Calculated properties

Pd (Fm-3m) / PBEsol / cohesive energy per atom: 4.44 eV/atom [experiment: cohesive energy = 3.89 eV per atom (fcc)]